Calculated properties

amorphous Ga-Zn oxide (Ga:Zn = 5:1), Ga atom (neighbours O at 1.83, 1.93 and 2.05 Å; nearest metal Ga at 3.18 Å; 1.82 Å from the defect) with the most spin in its sphere at an O vacancy (charge +1; the missing O was bonded to 3 Ga; nearest metals Ga at 1.8 Å, Ga at 2.1 Å, Ga at 2.6 Å, Ga at 3.1 Å and Ga at 3.1 Å) by DFT-r2SCAN (remark: a learned potential made the glass; this form is never the stable one in HSE06) => s-like net spin within the atom's PAW radius 0.215 electrons, p-orbital spin population in the atom's PAW sphere 0.118 electrons, d component of the site-projected spin magnetisation (PAW sphere) 0.002 electrons
amorphous In-Ga-Zn oxide (In:Ga:Zn = 5:1:6), H atom (neighbours Zn at 1.59 Å (which has 3 O), Zn at 1.70 Å (3 O); nearest O at 2.48 and 2.75 Å) at an O vacancy holding one H (charge 0; as H on metal; the missing O was bonded to 3 In and 1 Zn; nearest metals Zn at 1.9 Å, In at 2.5 Å, Zn at 2.6 Å, In at 2.6 Å and In at 2.8 Å) by DFT-r2SCAN (remark: a learned potential made the glass; the structure isn't a minimum in HSE06; it may ionize in a larger cell; this form is never the stable one in HSE06) => s-like net spin within the atom's PAW radius 0.003 electrons
amorphous Ga-Zn oxide (Ga:Zn = 1:1), Zn atom (neighbours O at 1.93, 1.97 and 2.03 Å; nearest metal Ga at 2.77 Å; 1.91 Å from the defect) at an O vacancy (charge +1; the missing O was bonded to 2 Ga and 2 Zn; nearest metals Ga at 1.9 Å, Zn at 1.9 Å, Zn at 2.5 Å, Zn at 3.0 Å and Ga at 3.1 Å) by HSE06 on r2SCAN geometries (remark: a learned potential made the glass; this form is never the stable one in HSE06) => s-like net spin within the atom's PAW radius 0.029 electrons, p-orbital spin population in the atom's PAW sphere 0.026 electrons, d component of the site-projected spin magnetisation (PAW sphere) 0.007 electrons
In-Ga-Zn oxide (amorphous, 2:1:2 metal atomic ratio), Ga atom (neighbours O at 1.84, 1.85 and 1.89 Å; nearest metal Zn at 3.09 Å; 1.8 Å from the defect) with the most spin in its sphere at an O vacancy (charge +1; the missing O was bonded to 2 In, 1 Ga and 1 Zn; nearest metals Ga at 1.8 Å, Zn at 1.9 Å, In at 2.7 Å, In at 2.7 Å and Zn at 3.3 Å) by HSE06 on r2SCAN geometries (remark: a learned potential made the glass; this form is never the stable one in HSE06) => s-like net spin within the atom's PAW radius 0.052 electrons, p-orbital spin population in the atom's PAW sphere 0.069 electrons, d component of the site-projected spin magnetisation (PAW sphere) 0.014 electrons
In-Ga-Zn oxide (amorphous, 1:3:6 metal atomic ratio), Ga atom (neighbours O at 1.83, 1.90 and 1.90 Å; nearest metal Zn at 2.93 Å; 1.81 Å from the defect) with the most spin in its sphere at an O vacancy (charge +1; the missing O was bonded to 2 Ga and 1 Zn; nearest metals Ga at 1.8 Å, Zn at 2.2 Å, Ga at 2.3 Å, Zn at 3.1 Å and Ga at 3.1 Å) by DFT-r2SCAN (remark: a learned potential made the glass; it may ionize in a larger cell; this form is never the stable one in HSE06) => s-like net spin within the atom's PAW radius 0.135 electrons, p-orbital spin population in the atom's PAW sphere 0.107 electrons, d component of the site-projected spin magnetisation (PAW sphere) 0.002 electrons
amorphous InGaO_x (In/Ga = 1/5), O atom (neighbours Ga at 1.88 Å (which has 4 O), Ga at 1.95 Å (6 O), In at 2.08 Å (5 O); H at 2.21 Å; 2.21 Å from the defect) at an O vacancy holding two H (charge +1; as two H on metals; the missing O was bonded to 1 In and 3 Ga; nearest metals Ga at 2.1 Å, Ga at 2.3 Å, In at 2.3 Å, Ga at 2.9 Å and In at 3.6 Å) by HSE06 on r2SCAN geometries (remark: a learned potential made the glass; the structure isn't a minimum in HSE06; this form is never the stable one in HSE06) => s-like net spin within the atom's PAW radius 0.004 electrons, p-orbital spin population in the atom's PAW sphere 0.077 electrons
In-Ga-Zn oxide (amorphous, 1:4:1 metal atomic ratio), O atom (neighbours Ga at 1.82 Å (which has 4 O), Ga at 1.85 Å (3 O), Ga at 2.02 Å (5 O); 2.91 Å from the defect) at an O vacancy (charge +1; the missing O was bonded to 1 In and 2 Ga; nearest metals Ga at 1.7 Å, In at 2.2 Å, Ga at 2.7 Å, In at 3.4 Å and Ga at 3.4 Å) by LAK on r2SCAN geometries (remark: a learned potential made the glass; this form is never the stable one in HSE06) => s-like net spin within the atom's PAW radius 0.008 electrons, p-orbital spin population in the atom's PAW sphere 0.037 electrons
amorphous InGaZnO4 of low density (5.53 g/cm³), In atom (neighbours O at 2.05, 2.06, 2.10 and 2.11 Å; H at 2.43 Å; nearest metal Zn at 3.18 Å; 2.43 Å from the defect) at interstitial H (charge 0; as H on metal; nearest metals Zn at 1.7 Å, In at 2.4 Å, Zn at 2.7 Å, Zn at 3.0 Å and Zn at 3.8 Å) by HSE06 on r2SCAN geometries (remark: a learned potential made the glass; the structure isn't a minimum in HSE06; this form is never the stable one in HSE06) => s-like net spin within the atom's PAW radius -0.005 electrons, p-orbital spin population in the atom's PAW sphere -0.006 electrons, d component of the site-projected spin magnetisation (PAW sphere) 0.001 electrons
In-Ga-Zn oxide (amorphous, 4:2:3 metal atomic ratio), In atom (neighbours O at 2.06, 2.10, 2.11, 2.13 and 2.20 Å; nearest metal In at 3.13 Å; 5.08 Å from the defect) at an O vacancy (charge +1; the missing O was bonded to 1 In, 1 Ga and 1 Zn; nearest metals Ga at 1.9 Å, Zn at 2.3 Å, In at 2.6 Å, Zn at 3.0 Å and In at 3.5 Å) by HSE06 on r2SCAN geometries (remark: a learned potential made the glass; it may ionize in a larger cell; this form is never the stable one in HSE06) => s-like net spin within the atom's PAW radius 0.002 electrons, p-orbital spin population in the atom's PAW sphere 0.001 electrons, d component of the site-projected spin magnetisation (PAW sphere) 0.000 electrons
In-Ga-Zn oxide (amorphous, 1:3:2 metal atomic ratio), In atom (neighbours O at 2.06, 2.09, 2.16 and 2.24 Å; H at 2.25 Å; nearest metal Zn at 3.06 Å; 2.02 Å from the defect) at an O vacancy holding one H (charge 0; as H on metal; the missing O was bonded to 2 In and 1 Ga; nearest metals In at 1.7 Å, In at 2.0 Å, Ga at 2.2 Å, Zn at 3.4 Å and Zn at 3.5 Å) by DFT-r2SCAN (remark: a learned potential made the glass; this form is never the stable one in HSE06) => s-like net spin within the atom's PAW radius 0.018 electrons, p-orbital spin population in the atom's PAW sphere 0.020 electrons, d component of the site-projected spin magnetisation (PAW sphere) 0.007 electrons
In-Ga-Zn oxide (amorphous, 1:1:2 metal atomic ratio), Zn atom (neighbours O at 2.03, 2.03, 2.07, 2.19 and 2.23 Å; H at 1.78 Å; nearest metal In at 3.13 Å; 1.78 Å from the defect) at interstitial H (charge 0; as H on metal; nearest metals Zn at 1.8 Å, Ga at 2.7 Å, Zn at 2.9 Å, In at 2.9 Å and In at 3.2 Å) by DFT-r2SCAN (remark: a learned potential made the glass; the structure isn't a minimum in HSE06; this form is never the stable one in HSE06) => s-like net spin within the atom's PAW radius 0.001 electrons, p-orbital spin population in the atom's PAW sphere 0.017 electrons, d component of the site-projected spin magnetisation (PAW sphere) 0.058 electrons
amorphous GaZnO_x (Ga/Zn = 1/5), Zn atom (neighbours O at 1.98, 2.02, 2.07 and 2.11 Å; H at 1.78 Å; nearest metal Zn at 2.94 Å; 1.78 Å from the defect) at interstitial H (charge 0; as H on metal; nearest metals Zn at 1.7 Å, Zn at 1.8 Å, Zn at 3.1 Å, Zn at 3.3 Å and Ga at 3.3 Å) by LAK on r2SCAN geometries (remark: a learned potential made the glass; the structure isn't a minimum in HSE06; this form is never the stable one in HSE06) => s-like net spin within the atom's PAW radius -0.009 electrons, p-orbital spin population in the atom's PAW sphere -0.007 electrons, d component of the site-projected spin magnetisation (PAW sphere) 0.062 electrons
amorphous InZnO_x (In/Zn = 1/2), O atom (neighbours In at 2.15 Å (which has 4 O), In at 2.17 Å (5 O), In at 2.23 Å (4 O); 4.99 Å from the defect) with the most spin in its sphere at an O vacancy (charge +1; the missing O was bonded to 2 In and 2 Zn; nearest metals Zn at 2.1 Å, Zn at 2.2 Å, In at 2.3 Å, In at 2.6 Å and Zn at 3.3 Å) by DFT-r2SCAN (remark: a learned potential made the glass; it may ionize in a larger cell; this form is never the stable one in HSE06) => s-like net spin within the atom's PAW radius 0.013 electrons, p-orbital spin population in the atom's PAW sphere 0.132 electrons
non-crystalline Ga2O3, Ga atom (neighbours O at 1.83, 1.84 and 1.91 Å; H at 1.58 Å; nearest metal Ga at 3.04 Å; 1.58 Å from the defect) at an O vacancy holding one H (charge 0; as H on metal; the missing O was bonded to 3 Ga; nearest metals Ga at 2.2 Å, Ga at 2.4 Å, Ga at 2.6 Å, Ga at 3.1 Å and Ga at 3.3 Å) by DFT-r2SCAN (remark: a learned potential made the glass; this form is never the stable one in HSE06) => s-like net spin within the atom's PAW radius 0.001 electrons, p-orbital spin population in the atom's PAW sphere 0.008 electrons, d component of the site-projected spin magnetisation (PAW sphere) 0.000 electrons
amorphous GaZnO_x (Ga/Zn = 1/2), Zn atom (neighbours O at 1.94, 1.95, 2.01 and 2.09 Å; nearest metal Zn at 2.85 Å; 4.9 Å from the defect) at an O vacancy (charge +1; the missing O was bonded to 1 Ga and 2 Zn; nearest metals Ga at 1.9 Å, Zn at 2.2 Å, Zn at 2.3 Å, Zn at 3.3 Å and Zn at 3.4 Å) by LAK on r2SCAN geometries (remark: a learned potential made the glass; this form is never the stable one in HSE06) => s-like net spin within the atom's PAW radius 0.003 electrons, p-orbital spin population in the atom's PAW sphere 0.003 electrons, d component of the site-projected spin magnetisation (PAW sphere) 0.002 electrons
In-Ga-Zn oxide (amorphous, 1:1:4 metal atomic ratio), H atom (neighbours Zn at 1.73 Å (which has 4 O), Zn at 2.02 Å (5 O); nearest O at 2.45 and 2.50 Å) with the most spin in its sphere at interstitial H (charge 0; as H on metal; nearest metals Zn at 1.7 Å, Zn at 2.0 Å, Zn at 3.0 Å, Zn at 3.2 Å and In at 3.3 Å) by LAK on r2SCAN geometries (remark: a learned potential made the glass; the structure isn't a minimum in HSE06; this form is never the stable one in HSE06) => s-like net spin within the atom's PAW radius 0.218 electrons
amorphous InZnO_x (In/Zn = 1/3), Zn atom (neighbours O at 1.93, 1.93, 1.99 and 2.04 Å; nearest metal Zn at 2.69 Å; 2.54 Å from the defect) at interstitial H (charge 0; as H on metal; nearest metals Zn at 1.7 Å, Zn at 2.1 Å, Zn at 2.5 Å, Zn at 2.8 Å and Zn at 3.1 Å) by DFT-r2SCAN (remark: a learned potential made the glass; the structure isn't a minimum in HSE06; this form is never the stable one in HSE06) => s-like net spin within the atom's PAW radius -0.002 electrons, p-orbital spin population in the atom's PAW sphere -0.002 electrons, d component of the site-projected spin magnetisation (PAW sphere) 0.005 electrons
amorphous In-Ga-Zn oxide (In:Ga:Zn = 2:1:3), In atom (neighbours O at 2.12, 2.13, 2.17 and 2.26 Å; nearest metal In at 3.16 Å; 2.06 Å from the defect) with the most spin in its sphere at an O vacancy (charge +1; the missing O was bonded to 2 In and 1 Zn; nearest metals In at 2.1 Å, In at 2.3 Å, Zn at 2.3 Å, In at 3.0 Å and In at 3.2 Å) by DFT-r2SCAN (remark: a learned potential made the glass; this form is never the stable one in HSE06) => s-like net spin within the atom's PAW radius 0.107 electrons, p-orbital spin population in the atom's PAW sphere 0.072 electrons, d component of the site-projected spin magnetisation (PAW sphere) 0.007 electrons
amorphous InGaO_x (In/Ga = 1/2), Ga atom (neighbours O at 1.82, 1.87 and 1.90 Å; nearest metal Ga at 3.11 Å; 1.67 Å from the defect) with the most spin in its sphere at an O vacancy (charge +1; the missing O was bonded to 1 In and 2 Ga; nearest metals Ga at 1.7 Å, In at 2.1 Å, Ga at 2.5 Å, In at 3.1 Å and Ga at 3.6 Å) by LAK on r2SCAN geometries (remark: a learned potential made the glass; this form is never the stable one in HSE06) => s-like net spin within the atom's PAW radius 0.072 electrons, p-orbital spin population in the atom's PAW sphere 0.085 electrons, d component of the site-projected spin magnetisation (PAW sphere) 0.007 electrons
amorphous In-Zn oxide (In:Zn = 1:1), In atom (neighbours O at 2.05, 2.14, 2.17, 2.23 and 2.42 Å; H at 2.12 Å; nearest metal Zn at 3.03 Å; 2.12 Å from the defect) at an O vacancy holding two H (charge +1; as two H on metals; the missing O was bonded to 2 In and 1 Zn; nearest metals Zn at 1.8 Å, In at 2.1 Å, In at 2.2 Å, In at 3.2 Å and In at 3.4 Å) by LAK on r2SCAN geometries (remark: a learned potential made the glass; the structure isn't a minimum in HSE06; this form is never the stable one in HSE06) => s-like net spin within the atom's PAW radius -0.002 electrons, p-orbital spin population in the atom's PAW sphere -0.001 electrons, d component of the site-projected spin magnetisation (PAW sphere) 0.002 electrons
In-Ga-Zn oxide (amorphous, 2:3:1 metal atomic ratio), Zn atom (neighbours O at 1.99, 2.04, 2.08, 2.10 and 2.11 Å; H at 1.85 Å; nearest metal Ga at 2.98 Å; 1.85 Å from the defect) at interstitial H (charge 0; as H on metal; nearest metals Zn at 1.9 Å, Zn at 1.9 Å, In at 2.8 Å, In at 3.0 Å and Ga at 3.2 Å) by HSE06 on r2SCAN geometries (remark: a learned potential made the glass; this form is never the stable one in HSE06) => s-like net spin within the atom's PAW radius -0.010 electrons, p-orbital spin population in the atom's PAW sphere -0.001 electrons, d component of the site-projected spin magnetisation (PAW sphere) 0.064 electrons
In-Ga-Zn oxide (amorphous, 2:1:1 metal atomic ratio), Ga atom (neighbours O at 1.82, 1.83, 1.88 and 2.10 Å; H at 1.74 Å; nearest metal Ga at 2.98 Å; 1.74 Å from the defect) at an O vacancy holding two H (charge +1; as two H on metals; the missing O was bonded to 1 In, 1 Ga and 2 Zn; nearest metals In at 1.8 Å, Zn at 2.2 Å, Zn at 2.2 Å, Ga at 2.3 Å and Zn at 3.5 Å) by DFT-r2SCAN (remark: a learned potential made the glass; the structure isn't a minimum in HSE06; this form is never the stable one in HSE06) => s-like net spin within the atom's PAW radius -0.003 electrons, p-orbital spin population in the atom's PAW sphere 0.009 electrons, d component of the site-projected spin magnetisation (PAW sphere) 0.015 electrons
amorphous InGaO_x (In/Ga = 2/1), In atom (neighbours O at 2.07, 2.10 and 2.14 Å; nearest metal Ga at 2.98 Å; 2.22 Å from the defect) with the most spin in its sphere at an O vacancy holding one H (charge 0; as H on metal; the missing O was bonded to 2 In and 2 Ga; nearest metals Ga at 1.9 Å, Ga at 2.1 Å, In at 2.2 Å, In at 2.6 Å and Ga at 3.4 Å) by DFT-r2SCAN (remark: a learned potential made the glass; it may ionize in a larger cell; this form is never the stable one in HSE06) => s-like net spin within the atom's PAW radius 0.139 electrons, p-orbital spin population in the atom's PAW sphere 0.076 electrons, d component of the site-projected spin magnetisation (PAW sphere) 0.008 electrons
In-Ga-Zn oxide (amorphous, 1:2:1 metal atomic ratio), O atom (neighbours Ga at 1.87 Å (which has 4 O), Ga at 1.93 Å (3 O), Zn at 1.96 Å (4 O), In at 2.64 Å (5 O); 2.91 Å from the defect) at an O vacancy (charge +1; the missing O was bonded to 1 In and 2 Ga; nearest metals Ga at 1.8 Å, Ga at 2.3 Å, In at 3.3 Å, In at 3.3 Å and Ga at 3.5 Å) by LAK on r2SCAN geometries (remark: a learned potential made the glass; this form is never the stable one in HSE06) => s-like net spin within the atom's PAW radius 0.008 electrons, p-orbital spin population in the atom's PAW sphere 0.055 electrons
amorphous InZnO_x (In/Zn = 1/5), In atom (neighbours O at 2.07, 2.08, 2.10 and 2.26 Å; nearest metal Zn at 2.98 Å; 2.16 Å from the defect) at an O vacancy (charge +1; the missing O was bonded to 3 In; nearest metals In at 1.9 Å, In at 2.2 Å, In at 2.9 Å, Zn at 3.1 Å and Zn at 3.2 Å) by LAK on r2SCAN geometries (remark: a learned potential made the glass; it may ionize in a larger cell; this form is never the stable one in HSE06) => s-like net spin within the atom's PAW radius 0.034 electrons, p-orbital spin population in the atom's PAW sphere 0.042 electrons, d component of the site-projected spin magnetisation (PAW sphere) 0.011 electrons
amorphous InGaO_x (In/Ga = 1/1), In atom (neighbours O at 2.15, 2.15, 2.16, 2.19, 2.25 and 2.27 Å; nearest metal Ga at 3.24 Å; 3.62 Å from the defect) at an O vacancy holding one H (charge 0; as H on metal; the missing O was bonded to 3 In and 1 Ga; nearest metals In at 1.6 Å, Ga at 2.2 Å, In at 2.3 Å, In at 3.3 Å and Ga at 3.6 Å) by DFT-r2SCAN (remark: a learned potential made the glass; this form is never the stable one in HSE06) => s-like net spin within the atom's PAW radius 0.001 electrons, p-orbital spin population in the atom's PAW sphere 0.001 electrons, d component of the site-projected spin magnetisation (PAW sphere) 0.001 electrons